Simulation summary

## wurtzite polymorph of GaN, (0001) film strained biaxially by -1%, no domain walls
LDA results
remark: not checked against measurements
stiffness matrix element C11: 384 GPa
stiffness matrix element C12: 154 GPa
stiffness matrix element C13: 106 GPa
stiffness matrix element C33: 431 GPa
stiffness matrix element C44: 95 GPa

## lanthanum-doped wurtzite Al0.67Sc0.33N (16.7% of cation sites), single-domain (0001) epitaxial film, +2% biaxial strain, alloy modeled by one Al24Sc16La8N48 SQS
LDA results
remark: not checked against measurements
stiffness matrix element C11: 202 GPa
stiffness matrix element C12: 124 GPa
stiffness matrix element C13: 115 GPa
stiffness matrix element C33: 165 GPa
stiffness matrix element C44: 81 GPa